Compound & System & Method & Result \\
\hline
the transition state of the gas-phase abstraction Ti(CH3)Cl3 + CH3 → Ti(CH3)Cl2 + CH3Cl & doublet path & ωB97X-D3(BJ) & imaginary frequency magnitude 767 1/cm; additional inter-reactant Ti–C bond distance 3.81 angstrom; Ti-C MBO (additional reactant–reactant bond) 0.19; Hirshfeld fragment charge (first reactant) -0.10 e; spin density summed over the first reactant's atoms 0.45 \\
the transition state of the gas-phase protolysis HfCl3F + HCl → HfCl4 + HF & singlet path & ωB97X-D3(BJ) & imaginary frequency magnitude 474 1/cm; Hirshfeld fragment charge (first reactant) -0.04 e \\
the transition state of the gas-phase protolysis In(CH3)(OH)2 + H2O → In(OH)3 + CH4 & singlet path & ωB97X-D3(BJ) & imaginary frequency magnitude 1463 1/cm; Hirshfeld fragment charge (first reactant) 0.08 e \\
first-order saddle point on the gas-phase protolysis pathway from Rh(CH$_2$CHCH$_2$)$_3$ + PH$_3$ to Rh(CH$_2$CHCH$_2$)$_2$(PH$_2$) + CH$_3$CHCH$_2$ & on the singlet potential energy surface & ωB97X-D3(BJ) & imaginary frequency magnitude 1405 1/cm; Hirshfeld fragment charge (first reactant) -0.01 e \\
the transition state of the gas-phase addition MoO2(acac)2 + SiH4 → Mo(SiH3O)(acac)2(OH) & singlet path; acac: acetylacetonate & ωB97X-V & imaginary frequency magnitude 1350 1/cm; additional inter-reactant Mo–Si bond distance 3.34 angstrom; Mo-Si MBO (additional reactant–reactant bond) 0.25; additional inter-reactant Mo–H bond distance 2.41 angstrom; Mo-H MBO (additional reactant–reactant bond) 0.13; Hirshfeld fragment charge (first reactant) 0.07 e \\
the transition state of the gas-phase silylation Zr(N(CH3)2)4 + SiH4 → Zr(N(CH3)2)3(SiH3) + HN(CH3)2 & singlet path & ωB97X-D3(BJ) & imaginary frequency magnitude 1367 1/cm; additional inter-reactant Zr–H bond distance 2.18 angstrom; Zr-H MBO (additional reactant–reactant bond) 0.17; Hirshfeld fragment charge (first reactant) 0.16 e \\
transition state of the gas-phase abstraction Al(CH3CH(CH3)O)(CH3)2 + O → Al(CH3CH(CH3)O)(CH2)(CH3) + OH & triplet channel & ωB97X-D3(BJ) & imaginary frequency magnitude 1580 1/cm; additional inter-reactant Al–O bond distance 1.77 angstrom; Al-O MBO (additional reactant–reactant bond) 0.99; additional inter-reactant C–O bond distance 2.38 angstrom; C-O MBO (additional reactant–reactant bond) 0.13; Hirshfeld fragment charge (first reactant) 0.34 e \\
the transition state of the gas-phase protolysis TaH2Cp2F + HF → TaHCp2F2 + H2 & singlet path & ωB97X-D3(BJ) & imaginary frequency magnitude 608 1/cm; additional inter-reactant Ta–H bond distance 2.11 angstrom; Ta-H MBO (additional reactant–reactant bond) 0.16; Hirshfeld fragment charge (first reactant) 0.21 e \\
the transition state of the gas-phase abstraction Cu(P(CH3)3)Cp + NH2 → Cu(P(CH2)(CH3)2)Cp + NH3 & doublet path & ωB97X-D3(BJ) & imaginary frequency magnitude 1095 1/cm; additional inter-reactant Cu–N bond distance 1.99 angstrom; Cu-N MBO (additional reactant–reactant bond) 0.61; Hirshfeld fragment charge (first reactant) 0.12 e; spin density summed over the first reactant's atoms 0.89 \\
the transition state of the gas-phase ligand exchange Ni(CH2CHCH2)2 + SiH3N(CH3)2 → Ni(CH2CHCH2)(N(CH3)2) + SiH3CH2CHCH2 & singlet path, step 1 of 2 & ωB97X-D3(BJ) & imaginary frequency magnitude 152 1/cm; additional inter-reactant Ni–Si bond distance 2.61 angstrom; Ni-Si MBO (additional reactant–reactant bond) 0.16; Hirshfeld fragment charge (first reactant) 0.19 e \\
transition state of the gas-phase ligand exchange NbH3Cp2 + SiH2Cl2 → NbH2Cp2Cl + SiH3Cl & on the singlet potential energy surface & ωB97X-D3(BJ) & imaginary frequency magnitude 128 1/cm; additional inter-reactant Nb–Si bond distance 3.42 angstrom; Nb-Si MBO (additional reactant–reactant bond) 0.14; Hirshfeld fragment charge (first reactant) 0.43 e \\
second saddle point on the aqueous OH⁻ cleavage path of the Si-Si bond of SiH(SiH$_3$)$_2$-SiH$_3$ (cluster model of silicon) & 3 further explicit waters, etchant at 1 mol/L, associative path; at this point: Si-Si breaks & B3LYP-D4/C-PCM & imaginary frequency magnitude 76 1/cm \\